DFT results

At the r2SCAN meta-GGA level, MgPd₅Au₂ (Pbam) shows a states at the Fermi level of 0.64 per eV per atom.